First-principles data

At the r²SCAN level, Sb_Si substitutional impurity at the CoSi$_{2}$(110)∥Si(110) interface (0.8×10¹⁴ cm⁻²) (remark: the contact is strongly strained; an idealized interface; this method failed its lab check) shows an energy change on moving the impurity from bulk silicon to the interface of -0.59 eV and an E$_{seg}$ (relative to bulk CoSi$_{2}$) of -0.94 eV.

According to HSE, interstitial oxygen segregated at the CoSi$_{2}$(110)/Si(110) interface (1.59×10¹⁴ cm⁻²) (remark: the contact is strongly strained; this method puts another site lower; an idealized interface; the same calculation in r2SCAN failed its lab check) has an energy change on moving the impurity from bulk silicon to the interface of -0.06 eV, an E$_{seg}$ (relative to bulk CoSi$_{2}$) of -1.32 eV and a partitioning energy (bulk CoSi$_{2}$ minus bulk Si) of 1.26 eV.